Computed values

When substitutional yttrium on the lanthanum site adjacent to substitutional germanium on the lanthanum site in hexagonal La₂O₃ (#164) (charge 0, spin 1/2, about Cs symmetry, nucleus: La with 7 O at 2.38 to 2.78 Å, 3.93 Å from the atom with the most spin, mean of 2 alike) is calculated with r2SCAN on HSE06 geometries (remark: this charge is never the stable one; the isotropic part lacks core polarization), the ¹³⁹La isotropic hyperfine coupling constant is 7.74 MHz and the anisotropic ¹³⁹La hyperfine coupling constant b (A∥ = a + 2b) is 1.22 MHz.